First-principles data

| crystal | space group | functional | result |
|---|---|---|---|
| PdAg3 | P-6m2 | CHGNet 0.3.0 (machine-learned potential) | Hill-averaged shear modulus GH 18.68 GPa; E_VRH 52.73 GPa; elastic stiffness coefficient c11 126.9 GPa; elastic stiffness coefficient c12 94.08 GPa; elastic stiffness coefficient c13 78.46 GPa; elastic stiffness coefficient c33 133.1 GPa |
| In4AlPSb4 | P4mm | PBEsol | density of states within about 0.2 eV of the Fermi energy 0.450 states/eV per atom |